Computed values

When oxygen-deficient Ga-doped rutile TiO₂ (2 Ti-site Ga and 1 O vacancy in 8 f.u.) (lowest-energy configuration found, (110) film epitaxially strained to SnO₂, space group P1, ideal rutile axes with a ≤ b, single domain at 0 K and constant strain) is calculated with PBEsol (remark: the same calculation in r2SCAN+rVV10 missed its lab check; for one orientation of the dopants; the cell is polar, so this may be a frozen ferroelectric's response; undoped rutile TiO2 comes out much too soft), the lowest principal static permittivity is 34.1, the middle principal static permittivity is 38.9 and the highest principal static permittivity is 41.5.
We ran PBEsol on rutile TiO2 with 2 In for Ti and 2 F for O in 8 formula units (lowest arrangement found, stress-free, space group Amm2, the ideal rutile cell's axes a ≤ b, single domain at 0 K and fixed strain) (remark: the same calculation in r2SCAN+rVV10 missed its lab check; undoped rutile TiO2 comes out much too soft) and found that its lowest principal static permittivity is 20.0, its middle principal static permittivity is 40.8 and its highest principal static permittivity is 106.
When rutile TiO2 with 2 Sb for Ti and 2 N for O in 8 formula units (lowest arrangement found, stress-free, space group Cm, the ideal rutile cell's axes a ≤ b, single domain at 0 K and fixed strain) is calculated with PBEsol (remark: the same calculation in r2SCAN+rVV10 missed its lab check; functionals disagree on whether it's polar; the cell is polar, so this may be a frozen ferroelectric's response; undoped rutile TiO2 comes out much too soft), the lowest principal static permittivity is 62.7, the middle principal static permittivity is 155 and the highest principal static permittivity is 249.
We ran LDA on a rutile TiO₂/HfO₂ (101) superlattice (1 and 1 cation planes in turn, stress-free, space group Pc, the ideal rutile cell's axes, single domain at 0 K and fixed strain) (remark: the same calculation in r2SCAN+rVV10 missed its lab check; the cell is polar, so this may be a frozen ferroelectric's response; undoped rutile TiO2 comes out much too soft) and found that its lowest principal static permittivity is 45.8, its middle principal static permittivity is 52.3 and its highest principal static permittivity is 56.6.
When oxygen-deficient Sc-doped rutile TiO₂ (2 Ti-site Sc and 1 O vacancy in 8 f.u.) (lowest-energy config. found, (101) film strained to match IrO₂, s.g. P1, ideal rutile axes, monodomain, 0 K, const. strain) is calculated with LDA (remark: the same calculation in r2SCAN+rVV10 missed its lab check; undoped rutile TiO2 comes out much too soft), the lowest principal static permittivity is 24.2, the middle principal static permittivity is 38.5 and the highest principal static permittivity is 48.6.
We ran r²SCAN+rVV10 with PBEsol's Born charges and ε∞ on anatase-phase TiO₂ with 1 Bi substituted for Ti and 1 H inserted interstitially in a cell of 8 formula units (space group P1, lowest-energy configuration sampled, fully relaxed at zero pressure, a ≤ b in the parent anatase frame, single domain, strain held fixed, 0 K) (remark: this method missed its lab check; the cell is polar, so this may be a frozen ferroelectric's response) and found that its lowest principal static permittivity is 27.3, its middle principal static permittivity is 37.4 and its highest principal static permittivity is 54.9.
We ran r²SCAN+rVV10 with PBEsol's Born charges and ε∞ on a rutile TiO₂ supercell (8 formula units) with 1 Te substituting for Ti (stress-free, space group Cm, the ideal rutile cell's axes a ≤ b, single domain at 0 K and fixed strain) (remark: this method missed its lab check; a very soft mode makes the permittivity uncertain along one axis; functionals disagree over twofold along one direction; functionals disagree on whether it's polar; the cell is polar, so this may be a frozen ferroelectric's response; undoped rutile TiO2 comes out much too soft) and found that its lowest principal static permittivity is 160, its middle principal static permittivity is 202 and its highest principal static permittivity is 970.
We ran r²SCAN+rVV10 with PBEsol's Born charges and ε∞ on RP-phase Ca₄Hf₃O₁₀ (stress-free, space group P21/c, the ideal Ruddlesden-Popper cell's axes a ≤ b, single domain at 0 K and fixed strain) (remark: the Ruddlesden-Popper cell can't hold tilts that may lower it) and found that its lowest principal static permittivity is 19.0, its middle principal static permittivity is 21.6 and its highest principal static permittivity is 22.7.
We ran LDA on V/N co-substituted rutile TiO₂ (1 Ti-site V and 1 O-site N per 8 f.u.) (lowest-energy configuration found, relaxed at zero stress, space group Cm, ideal rutile axes a ≤ b, single domain, clamped, 0 K) (remark: the same calculation in r2SCAN+rVV10 missed its lab check; the cell is polar, so this may be a frozen ferroelectric's response; undoped rutile TiO2 comes out much too soft) and found that its lowest principal static permittivity is 103, its middle principal static permittivity is 110 and its highest principal static permittivity is 192.
When rutile TiO₂ with 2 Y_Ti and 2 H_i per 8-f.u. cell (lowest arrangement found, stress-free, space group Ima2, the ideal rutile cell's axes a ≤ b, single domain at 0 K and fixed strain) is calculated with PBEsol (remark: the same calculation in r2SCAN+rVV10 missed its lab check; undoped rutile TiO2 comes out much too soft), the lowest principal static permittivity is 23.8, the middle principal static permittivity is 60.2 and the highest principal static permittivity is 62.6.
We ran PBEsol on anatase TiO₂:Al (2 Al replacing Ti, 1 O vacancy, 8-formula-unit cell) (lowest arrangement found, (101) film at 0% biaxial strain, space group P-1, the ideal anatase cell's axes, single domain at 0 K and fixed strain) (remark: the same calculation in r2SCAN+rVV10 missed its lab check; the anatase cell is partly reconstructed; for one orientation of the dopants) and found that its lowest principal static permittivity is 14.4, its middle principal static permittivity is 19.8 and its highest principal static permittivity is 24.1.
When rutile TiO₂ with 2 Y_Ti and 2 Li_i per 8-f.u. cell (lowest arrangement found, stress-free, space group Ima2, the ideal rutile cell's axes a ≤ b, single domain at 0 K and fixed strain) is calculated with r²SCAN+rVV10 with PBEsol's Born charges and ε∞ (remark: this method missed its lab check; functionals disagree over twofold along one direction; functionals disagree on how polar it is; the cell is polar, so this may be a frozen ferroelectric's response; undoped rutile TiO2 comes out much too soft), the lowest principal static permittivity is 20.7, the middle principal static permittivity is 41.3 and the highest principal static permittivity is 49.6.
We ran r²SCAN+rVV10 with PBEsol's Born charges and ε∞ on perovskite SrTiO3 with 2 In for Ti and 1 O vacancy in 8 formula units (lowest arrangement found, stress-free, space group P1, pseudocubic axes a ≤ b ≤ c, single domain at 0 K and fixed strain) (remark: this method missed its lab check; the cell is polar, so this may be a frozen ferroelectric's response; omits the quantum motion that keeps real SrTiO3 non-polar) and found that its lowest principal static permittivity is 43.0, its middle principal static permittivity is 103 and its highest principal static permittivity is 139.
We ran LDA on a rutile TiO₂ supercell (8 formula units) with 1 Si substituting for Ti (pseudomorphic (110) layer on IrO₂, SG Cm, ideal rutile axes a ≤ b, monodomain, 0 K, const. strain) (remark: the same calculation in r2SCAN+rVV10 missed its lab check; for one orientation of the dopants; the cell is polar, so this may be a frozen ferroelectric's response; undoped rutile TiO2 comes out much too soft) and found that its lowest principal static permittivity is 43.4, its middle principal static permittivity is 58.1 and its highest principal static permittivity is 62.4.
When Sn-substituted perovskite SrTiO₃ (7 Sn on Ti sites per 8 formula units) (one quasi-random atomic arrangement, lattice vectors frozen at their stress-free values, symmetry P-1, pseudo-cubic axes a, b, c from shortest to longest, one domain at 0 K) is calculated with PBEsol (remark: the same calculation in r2SCAN+rVV10 missed its lab check; omits the quantum motion that keeps real SrTiO3 non-polar), the lowest principal static permittivity is 20.4, the middle principal static permittivity is 21.9 and the highest principal static permittivity is 24.6.
When a SrTiO₃–LaScO₃ perovskite superlattice with (111) orientation (2 and 2 cation planes in turn, stress-free, space group P1, pseudocubic axes a ≤ b ≤ c, single domain at 0 K and fixed strain) is calculated with PBEsol (remark: the same calculation in r2SCAN+rVV10 missed its lab check; the cell is polar, so this may be a frozen ferroelectric's response; omits the quantum motion that keeps real SrTiO3 non-polar), the lowest principal static permittivity is 47.9, the middle principal static permittivity is 53.0 and the highest principal static permittivity is 55.2.
We ran r²SCAN+rVV10 with PBEsol's Born charges and ε∞ on rutile TiO2 with 1 Al for Ti and 1 F for O in 8 formula units (lowest arrangement found, (110) film clamped to the lattice of MoO2, space group P1, the ideal rutile cell's axes a ≤ b, single domain at 0 K and fixed strain) (remark: this method missed its lab check; the cell is polar, so this may be a frozen ferroelectric's response; undoped rutile TiO2 comes out much too soft) and found that its lowest principal static permittivity is 38.7, its middle principal static permittivity is 46.8 and its highest principal static permittivity is 67.4.
When oxygen-deficient Dy-doped rutile TiO₂ (2 Ti-site Dy and 1 O vacancy in 12 f.u.) (energetically most favorable arrangement found, no external stress, P1 space group, axes of the rutile parent cell with a ≤ b, single-domain fixed-cell response at 0 K) is calculated with r²SCAN+rVV10 with PBEsol's Born charges and ε∞ (remark: this method missed its lab check; the rutile cell is partly reconstructed; the rutile cell can't hold a distortion that may lower it; functionals disagree over twofold along one direction; the cell is polar, so this may be a frozen ferroelectric's response; undoped rutile TiO2 comes out much too soft), the lowest principal static permittivity is 22.0, the middle principal static permittivity is 52.0 and the highest principal static permittivity is 64.8.
We ran r²SCAN+rVV10 with PBEsol's Born charges and ε∞ on oxygen-deficient Mg-doped rutile TiO₂ (2 Ti-site Mg and 2 O vacancies in 8 f.u.) (energetically most favorable arrangement found, no external stress, P1 space group, axes of the rutile parent cell with a ≤ b, single-domain fixed-cell response at 0 K) (remark: this method missed its lab check; the rutile cell is probably only metastable; undoped rutile TiO2 comes out much too soft) and found that its lowest principal static permittivity is 17.2, its middle principal static permittivity is 22.1 and its highest principal static permittivity is 30.2.
When Sr-site co-substituted SrTiO₃ perovskite (1 La + 1 Li, 8-f.u. cell) (lowest arrangement found, stress-free, space group Amm2, pseudocubic axes a ≤ b ≤ c, single domain at 0 K and fixed strain) is calculated with PBEsol (remark: the same calculation in r2SCAN+rVV10 missed its lab check; the cell is polar, so this may be a frozen ferroelectric's response; omits the quantum motion that keeps real SrTiO3 non-polar), the lowest principal static permittivity is 48.4, the middle principal static permittivity is 84.9 and the highest principal static permittivity is 170.
We ran r²SCAN+rVV10 with PBEsol's Born charges and ε∞ on oxygen-deficient Sc-doped rutile TiO₂ (2 Ti-site Sc and 1 O vacancy in 8 f.u.) (lowest arrangement found, (110) film clamped to the lattice of RuO2, space group Imm2, the ideal rutile cell's axes a ≤ b, single domain at 0 K and fixed strain) (remark: this method missed its lab check; for one orientation of the dopants; undoped rutile TiO2 comes out much too soft) and found that its lowest principal static permittivity is 17.9, its middle principal static permittivity is 35.1 and its highest principal static permittivity is 43.1.
When rutile TiO2 with 1 Mg for Ti and 1 O vacancy in 8 formula units (lowest arrangement found, (101) film clamped to the lattice of IrO2, space group P1, the ideal rutile cell's axes, single domain at 0 K and fixed strain) is calculated with r²SCAN+rVV10 with PBEsol's Born charges and ε∞ (remark: this method missed its lab check; for one orientation of the dopants; undoped rutile TiO2 comes out much too soft), the lowest principal static permittivity is 58.1, the middle principal static permittivity is 67.4 and the highest principal static permittivity is 88.7.
When rutile TiO₂ ((110) film at -1% biaxial strain, space group Cmmm, the ideal rutile cell's axes a ≤ b, single domain at 0 K and fixed strain) is calculated with LDA (remark: the same calculation in r2SCAN+rVV10 missed its lab check; its symmetry isn't settled; undoped rutile TiO2 comes out much too soft), the lowest principal static permittivity is 91.2, the middle principal static permittivity is 220 and the highest principal static permittivity is 305.
We ran r²SCAN+rVV10 with PBEsol's Born charges and ε∞ on a rutile TiO₂ supercell (8 formula units) with 4 Ge substituting for Ti (one stress-free SQS cell, Cm symmetry, axes of ideal rutile with a ≤ b, monodomain, T = 0 K, fixed strain) (remark: this method missed its lab check; the cell is polar, so this may be a frozen ferroelectric's response; undoped rutile TiO2 comes out much too soft) and found that its lowest principal static permittivity is 36.1, its middle principal static permittivity is 39.8 and its highest principal static permittivity is 93.5.
When CaTiO₃ (perovskite, 8 f.u. cell, 4 La in place of Ca, 4 Ga in place of Ti) (single SQS cell clamped at its stress-free shape and volume, P1 space group, pseudocubic setting with a ≤ b ≤ c, one domain, T = 0 K) is calculated with LDA (remark: the same calculation in r2SCAN+rVV10 missed its lab check; the perovskite cell's tilts and polarity may come from its cation order; r2SCAN+rVV10 overestimates undoped CaTiO3's permittivity), the lowest principal static permittivity is 38.5, the middle principal static permittivity is 52.7 and the highest principal static permittivity is 65.3.
When oxygen-deficient In-doped rutile TiO₂ (4 Ti-site In and 2 O vacancies in 8 f.u.) (lowest arrangement found, stress-free, space group Imma, the ideal rutile cell's axes a ≤ b, single domain at 0 K and fixed strain) is calculated with LDA (remark: the same calculation in r2SCAN+rVV10 missed its lab check; the rutile cell is probably only metastable; undoped rutile TiO2 comes out much too soft), the lowest principal static permittivity is 11.1, the middle principal static permittivity is 19.3 and the highest principal static permittivity is 24.3.
When rutile TiO2 with 1 Mg for Ti and 1 O vacancy in 8 formula units (lowest arrangement found, (001) film at 0% biaxial strain, space group Cm, the ideal rutile cell's axes a ≤ b, single domain at 0 K and fixed strain) is calculated with r²SCAN+rVV10 with PBEsol's Born charges and ε∞ (remark: this method missed its lab check; undoped rutile TiO2 comes out much too soft), the lowest principal static permittivity is 66.0, the middle principal static permittivity is 68.7 and the highest principal static permittivity is 101.
We ran LDA on a rutile TiO₂/SiO₂ (100) superlattice (1 and 1 cation planes in turn, stress-free, space group Cmmm, the ideal rutile cell's axes, single domain at 0 K and fixed strain) (remark: the same calculation in r2SCAN+rVV10 missed its lab check; undoped rutile TiO2 comes out much too soft) and found that its lowest principal static permittivity is 19.0, its middle principal static permittivity is 31.2 and its highest principal static permittivity is 207.
When rutile TiO2 with 2 La for Ti and 1 O vacancy in 8 formula units (lowest arrangement found, (001) film at -2% biaxial strain, space group P1, the ideal rutile cell's axes a ≤ b, single domain at 0 K and fixed strain) is calculated with r²SCAN+rVV10 with PBEsol's Born charges and ε∞ (remark: this method missed its lab check; the rutile cell is partly reconstructed; undoped rutile TiO2 comes out much too soft), the lowest principal static permittivity is 14.3, the middle principal static permittivity is 26.3 and the highest principal static permittivity is 26.5.
When oxygen-deficient Al-doped rutile TiO₂ (2 Ti-site Al and 1 O vacancy in 8 f.u.) (lowest arrangement found, (110) film strained 50% of the way to the lattice of MoO2, space group Cm, the ideal rutile cell's axes a ≤ b, single domain at 0 K and fixed strain) is calculated with LDA (remark: the same calculation in r2SCAN+rVV10 missed its lab check; the cell is polar, so this may be a frozen ferroelectric's response; undoped rutile TiO2 comes out much too soft), the lowest principal static permittivity is 43.1, the middle principal static permittivity is 51.7 and the highest principal static permittivity is 102.
We ran PBEsol on perovskite CaTiO3 ((110) film clamped to the lattice of SrRuO3, space group Pna21, pseudocubic axes a ≤ b, single domain at 0 K and fixed strain) (remark: the same calculation in r2SCAN+rVV10 missed its lab check; the cell is polar, so this may be a frozen ferroelectric's response; r2SCAN+rVV10 overestimates undoped CaTiO3's permittivity) and found that its lowest principal static permittivity is 55.9, its middle principal static permittivity is 186 and its highest principal static permittivity is 204.
When BaSnO₃ in its perovskite form ((111)-oriented film under 0% biaxial strain, space group R-3c, pseudocubic axes with a ≤ b ≤ c, single domain, 0 K, constant strain) is calculated with LDA (remark: not checked against measurements; its symmetry isn't settled), the lowest principal static permittivity is 20.1, the middle principal static permittivity is 20.3 and the highest principal static permittivity is 20.8.